Calculated properties

La-Rh-Li compound La2Rh2Li in P4/mbm
functional: GGA-PBEsol
bulk modulus: 68 GPa

MgBe3O4 (magnesium beryllium oxide) in P3m1
functional: r²SCAN
bulk modulus: 184 GPa

ordered NiGe0.5Si0.5 in Pmn21
functional: SevenNet-0 (machine-learned potential)
bulk modulus: 149 GPa

Mn-Fe-Ni compound MnFeNi6 in Fm-3m
functional: MEAM (force field)
bulk modulus: 178 GPa